First-principles data

Within r2SCAN meta-GGA, Ti2Co2PdAl5 (P4/mbm) is found to have a number of 3d electrons per titanium atom in filled states of 2.9, a band center ε_3d − E_F of occupied Ti states of -1.85 eV, a number of 3d electrons per cobalt atom in filled states of 8.0, a band center ε_3d − E_F of occupied Co states of -1.89 eV, a number of 4d electrons per palladium atom in filled states of 9.3 and a band center ε_4d − E_F of occupied Pd states of -3.78 eV.
Within r2SCAN+rVV10, C₂₀H₁₄Co (P-1, no. 2) is found to have a m_h* (5° from a) of 34 m_0.
La₂Pt₆ZnB (R-3m, no. 166) was studied in r2SCAN meta-GGA, where its average imaginary part of the interband relative permittivity (800–2500 nm) equals 28.
Within r2SCAN+rVV10 shifted to the HSE06 gap, RbCaI₃ (Cmcm, no. 63) is found to have a static index of refraction (electronic only) of 1.87, an optical dielectric constant of 3.50, a refractive index at 589 nm of 1.92, a long-wavelength birefringence of 0.008, a double refraction for 589 nm light of 0.010 and an Abbe number (ν_d) of 26.